Calculated properties

- cubic BiRhSe in P2<sub>1</sub>3: r2SCAN+rVV10 with the gap of HSE06, with independent particles imaginary refractive index k of the film at 193 nm 1.84, n<sub>film</sub>(193 nm) 1.19